Computed values

At the LDA level, Bi4Pd3Ce3 (space group I-43d, #220) shows a spin contribution to the Ce magnetic moment of 0.00 Bohr magnetons.
When V4O7 (P-1) is measured, the Debye temperature is 729 K. According to B3LYP, V4O7 (tetravanadium heptoxide) (space group P-1, #2) has a Debye temperature θD of 699 K.
According to BLYP, zirconium tin carbide MAX phase has a C33 of 208 GPa, a C44 of 72.0 GPa and a C66 of 70.2 GPa.
According to MS2, V4KO10 (space group Cmcm, #63) has a spin contribution to the V magnetic moment of 0.26 Bohr magnetons.